Computed values

crystal  symmetry  system  theory  remark  result  experiment
ruthenium metal (Ru)  -  (10-10) facet, 11.7 Å film  PBEsol  -  mean NN distance 2.608 Å; z$_{max}$ − z$_{min}$ of the slab's atomic positions 9.876 Å; minimum interatomic distance 2.592 Å  -
lithium iridium rhenium oxide (Li$_2$IrReO$_6$)  R3, #146  -  PBEsol  -  unit-cell parameter a 5.063 Å; lattice parameter c 13.32 Å  -
B$_2$TaNbO$_8$  I-4m2, #119  Hf incorporated on the Ta sublattice, 1 in 4  PBE  doubtful  ΔE$_{sub}$ 0.24 eV  -
lithium silver palladium hydride (LiAg$_3$Pd$_2$H$_4$)  Amm2, #38  -  r2SCAN  -  mean density of states in a window of roughly ±0.4 eV centred on E$_F$ 0.116 states/eV per atom  -
Pb$_2$SnSe$_2$Te  Imm2, #44  (010) facet, 9.3 Å film  PBEsol  -  mean NN distance 2.937 Å; z$_{max}$ − z$_{min}$ of the slab's atomic positions 6.362 Å; minimum interatomic distance 2.863 Å  -
BiSbBr6  R3  -  optB88-vdW  -  elastic constant C$_{33}$ 20.08 GPa; elastic constant C$_{44}$ 6.38 GPa  -
intermetallic TaNbW$_2$Mo$_2$  Amm2, #38  (010) facet, 9.0 Å film  PBE  -  mean density of states in a window of roughly ±0.2 eV centred on E$_F$ 0.781 states/eV per atom  -
tin germanide (Sn$_3$Ge)  Cc, #9  -  r2SCAN  -  mean density of states in a window of roughly ±0.4 eV centred on E$_F$ 0.226 states/eV per atom; mixing energy relative to Sn and Ge in the Ia-3 structure 14.55 meV atom⁻¹  -
KBi2  Fd-3m  neutral K vacancy, 24-atom cell  SCAN  doubtful: the k-mesh, or the interpolation on it, may be too coarse  mean density of states in a window of roughly ±0.4 eV centred on E$_F$ 0.262 states/eV per atom  -
InGa$_4$PSb$_4$  Cm, #8  (010) facet, 6.4 Å film  SevenNet-0 (machine-learned potential)  -  surface energy σ 0.36 J m-2  -
nickel monosilicide (NiSi)  Pmmn, #59  (010) facet, 6.5 Å film  PW91  -  computed band-gap energy 0.00 eV  bulk NiSi (Pnma): band gap 0 eV (metallic, no gap)
WMoGe$_2$Si$_2$  P4mm, #99  (110) facet, 4.6 Å film  r2SCAN  doubtful: it includes the strain energy of another functional's geometry  surface energy σ 1.98 J m-2  -
gallium(III) arsenide (GaAs)  -  (110) facet, 10.2 Å film  HSE06@PBE  -  ionization energy 5.28 eV  ionisation energy 5.5 eV (zinc blende, single crystal, (110) face, cleaved in UHV)
Hf$_5$C$_2$N$_3$  R-3m, #166  (100) facet, 11.1 Å film  PBE  -  surface energy σ 3.38 J m-2  -
intermetallic Ti$_6$GaAl$_5$  C2/m, #12  -  PW91  -  mean density of states in a window of roughly ±0.4 eV centred on E$_F$ 0.848 states/eV per atom  -
WC-type tungsten mononitride  -  (11-20) facet, 8.6 Å film  PBE  -  workfunction 4.47 eV  WN (phase not stated): work function 5 eV (capacitor top electrode material)
trigonal Te  P3121  (0001) surface, 9.9 Å film  PBEsol  -  surface energy σ 0.49 J m-2  -
intermetallic Ga$_2$Cu  -  (110)-oriented film, about 10 Å thick  PW91  -  workfunction 4.46 eV  -
Li$_6$SbAs  R-3m, #166  neutral As vacancy, 32-atom cell, from the pure elements  MACE-MPA-0 (machine-learned potential)  -  formation enthalpy 3.54 eV  -
Pb$_5$Se$_3$Te$_2$  C2/m, #12  (100) facet, 12.7 Å film  PBEsol  -  surface energy σ 0.40 J m-2  -
Ge2SSe  P21/m  sheet, 2 layers  rev-vdW-DF2  doubtful  electron effective mass 1.48 mₑ  -
InGaN2  R3m  neutral Ga vacancy, 28-atom cell, from the pure elements  revPBE  doubtful: it includes the strain energy of another functional's geometry  formation enthalpy 6.84 eV  -
Ge$_2$Sb$_4$Se$_3$Te$_5$  Cm, #8  2D slab, 1 layer  LDA  -  electron effective mass 0.11 mₑ  -
tungsten molybdenum nitride (W$_2$MoN$_3$)  Cm, #8  (010) facet, 7.2 Å film  PBE  -  mean NN distance 2.117 Å; z$_{max}$ − z$_{min}$ of the slab's atomic positions 5.620 Å; minimum interatomic distance 2.064 Å  -